Simulation summary

crystal & symmetry & system & functional & result \\
\hline
Ta₅Mo₃ & R32 & - & AM05 & volume 17 A^3/atom \\
HfTi₃N₂ & Amm2 & - & PET-MAD-S 1.6 (machine-learned potential) & volume 13 A^3/atom \\
Ga₄SeS₃ & P3m1 & pressure: 1 GPa & PBE+D3(BJ) & (V − V0)/V0 -2.771 % \\
HfNbSi2 & R-3m & - & r²SCAN & computed electronic band gap 0.0 eV \\
MnFeNi6 & P4/mmm & +1.5% biaxial strain in the (001) plane & PBE & strain component in the direction normal to (001) -1.696 % \\
Sn2SiGeO8 & Pmmm & -1% biaxial strain in the (001) plane & PBEsol & volume 10 A^3/atom \\
GeSi₃O₈ & Cmmm & - & GW (G0W0 from PBE) & computed minimum direct band gap 6.630 eV \\
Na₂InScF₆ & Fm3̄m & - & r²SCAN & conduction-band effective mass 0.80 m_e \\